Task: estimate the PBEsol result for Hg₈SeS₃Te₄ in C2.
Answer: E_mix (ref. Hg₂SeTe and Hg₂STe, both I4̄2d) 0.984 meV per atom

Q: What does ωB97X give for Hg₄SeSTe₂ in C2 (remark: doubtful: it includes the strain energy of another functional's geometry)?
A: The E_mix (ref. Hg₂SeTe and Hg₂STe, both I4̄2d) is 0.855 meV per atom.